Calculated properties

1. CaHg2 [P6/mmm], (11-20) surface, 4.9 Å film: r2SCAN+D3(BJ)-ATM+SOC workfunction 3.58 eV